DFT results

| compound | system | method | remark | result |
|---|---|---|---|---|
| w-AlN with Mg at 12.5% of the metal sites and charge-balancing vacancies at 4.17% of the N sites | zero stress, single Al₄₂Mg₆N₄₆ SQS, homogeneous polarization switching via the nonpolar h-BN-like phase | r²SCAN+rVV10 | - | spontaneous polarisation along c, taken as half the switched charge 120.4 μC/cm2; average anion displacement relative to the cations 1.128 angstrom; mean effective charge of an anion over its switching displacement -2.98 e |
| wurtzite AlN with B on 4.17% of the cation sites and Gd on 4.17% of the cation sites | stress-free, one quasi-random Al44B2Gd2N48 cell, uniform polarization reversal through the layered hexagonal structure | r²SCAN+rVV10 | - | spontaneous polarisation along c, taken as half the switched charge 134.3 μC/cm2; average anion displacement relative to the cations 1.179 angstrom; mean effective charge of an anion over its switching displacement -2.97 e |
| wurtzite-structure ZnS | stress-free, uniform polarization reversal through the layered hexagonal structure | PBEsol | - | spontaneous polarisation along c, taken as half the switched charge 64.4 μC/cm2 |
| polar orthorhombic (Pca21) Hf0.5Zr0.5O2 | (101) film at -3% biaxial strain, one quasi-random Hf16Zr16O64 cell, uniform polarization reversal through the tetragonal structure | LDA | not checked against measurements | spontaneous polarisation along c, taken as half the switched charge 63.0 μC/cm2 |
| yttrium-doped wurtzite Al₀.₆₇Sc₀.₃₃N (16.7% of cation sites) | biaxially strained (0%) (0001) film, single Al₂₄Sc₁₆Y₈N₄₈ SQS, coherent polarization reversal through the layered hexagonal phase | LDA | - | spontaneous polarisation along c, taken as half the switched charge 83.8 μC/cm2 |